Simulation summary

| Crystal | System | Theory | Remark | log10(net TOF / s⁻¹) at 150 °C, without competing reactions | log10(net TOF / s⁻¹) at 250 °C, without competing reactions | log10(net TOF / s⁻¹) at 350 °C, without competing reactions |
|---|---|---|---|---|---|---|
| methyl-terminated amorphous SiO2 with residual OH (2.8 Si-CH3 and 1.4 OH per nm²), a model of SiOCH | reaction O-H* + Ru(C6H6)(chd) → O-Ru(C6H6)(chd·H)* (Ru(C6H6)(chd) = (benzene)(1,3-cyclohexadiene)ruthenium) at a full inhibitor layer of bis(dimethylamino)dimethylsilane (bound by SiMe2(NMe2)2 + H* → SiC4H12N* + C2H7N; 0.7 per nm²), supercell area 1.45 nm², p_gas = 10 Pa | transition-state theory on rev-vdW-DF2//r2SCAN+rVV10 | not checked against measurements; a spectator ligand has slipped on or left its metal; one patch of a glass that a learned potential made; the slab may have a lower form; with estimated vibrations | -22.0 | -18.3 | -16.5 |